Calculated properties

monoclinic HfO7TiY2 in C2/m, C2/m ordering, 0% unlike pairs | MACE-MPA-0 (machine-learned potential) | energy relative to the Cm ordering 6.356 meV per atom
orthorhombic ordered Al0.5Ga0.5As in Pmn2_1 | PET-MAD-S 1.6+D3(BJ) (machine-learned potential) | energy relative to the Cm ordering -0.319 meV per atom